Computed values

PET-OMAD-S (machine-learned potential) run on monoclinic InGaPSb in Pm finished: volume per atom = 26.7 A^3/atom